Computed values

crystal & symmetry & functional & lattice parameter a [Å] & unit-cell edge length b [Å] & unit cell dimension c [Å] & crystallographic density Dx [g/cm^3] & average nearest-neighbor distance [Å] & angle between the a and c axes of the conventional cell [deg] \\
\hline
Nb2W3C2N3 & Pm & LDA & 5.016 & 2.815 & 7.659 & 13.05 & 2.172 & 109.1 \\